Computed values

## LiFePuO6 (P4_2nm, No. 102)
r2SCAN+U results
other spins edge below the valence band top: 0.16 eV
other spins edge above the conduction band bottom: 0.76 eV

## Y4InS2 (Cmcm, No. 63)
r2SCAN+rVV10 results
electrons per atom (filled shells, S 3p): 4.6
band centre from the Fermi level (filled shells, S 3p): -5.22 eV

## Ta9VO25 (I-4, No. 82)
r2SCAN meta-GGA results
mean Bader charge (Ta): 3.06 e
mean Bader charge (V): 2.32 e
mean Bader charge (O): -1.20 e

## Sr2FeTaO6 (Fm-3m, No. 225)
r2SCAN+U results
magnetic moment: 0.00 μB per atom

## La4BiSb2As (P2/m)
r2SCAN+rVV10 results
states at the Fermi level per eV per atom of its element (La 5d): 0.052
states at the Fermi level per eV per atom of its element (La 4f): 0.015
states at the Fermi level per eV per atom of its element (Bi 6s): 0.00
states at the Fermi level per eV per atom of its element (Bi 6p): 0.065
states at the Fermi level per eV per atom of its element (Sb 5s): 0.00
states at the Fermi level per eV per atom of its element (Sb 5p): 0.059

## PdTe (Fm-3m, No. 225)
r2SCAN meta-GGA results
colour CIELAB (L*): 93
colour CIELAB (a*): -7
colour CIELAB (b*): 36
colour CIELAB (C*): 37

## Au6In2Si (R-3m)
r2SCAN meta-GGA results
formation energy: -0.09 eV per atom

## K2TcBr5Cl (I4mm)
r2SCAN+rVV10 results
mean spins with what they induce (Tc): 3 μB

## C10H8N6Se2Zn (Cmce)
r2SCAN+rVV10 results
mean Bader basin volume (Zn): 9.5 Å³
mean Bader basin volume (C): 9.9 Å³
mean Bader basin volume (N): 15.4 Å³
mean Bader basin volume (H): 5.8 Å³
mean Bader basin volume (Se): 37.9 Å³

## SmEuCuS3 (Pnma, No. 62)
r2SCAN meta-GGA results
mean Bader charge (Sm): 1.89 e
mean Bader charge (Eu): 1.53 e
mean Bader charge (Cu): 0.39 e
mean Bader charge (S): -1.27 e

## Bi6UO12 (R-3, No. 148)
HSE06 hybrid DFT results
calculated band gap: 3.31 eV

## Hg3InAsSCl4 (P63mc)
r2SCAN+rVV10 results
volume: 27.6 Å³ per atom